{"compound": "gas-phase dissociative ionization e⁻ + AlMe3(AsH3) → AlMe3 + AsH3⁺ + 2 e⁻", "method": "ωB97M-V//ωB97X-D3(BJ)", "remark": "not checked against measurements", "thermochemical threshold energy at 0 K [eV]": 10.01}
{"compound": "gas-phase dissociative electron attachment e⁻ + AlMe2(dmae) → AlMe2⁻ + dmae", "system": "dmae: 2-dimethylaminoethoxo", "method": "r2SCAN-D4//ωB97X-D3(BJ)", "remark": "not checked against measurements", "thermochemical threshold energy at 0 K [eV]": 4.70}
{"compound": "gas-phase dissociative ionization e⁻ + ZrCl(OMe) → ZrCl + OCH3⁺ (rearranged) + 2 e⁻", "method": "ωB97M-V//ωB97X-D3(BJ)", "remark": "not checked against measurements; a ground state's spin is unsure", "thermochemical threshold energy at 0 K [eV]": 12.35}
{"compound": "TeCl⁺ formation from gas-phase TeHCl (e⁻ + TeHCl → TeCl⁺ + H + 2e⁻)", "method": "CCSD(T)//ωB97X-D3(BJ)", "remark": "not checked against measurements", "thermochemical threshold energy at 0 K [eV]": 11.42}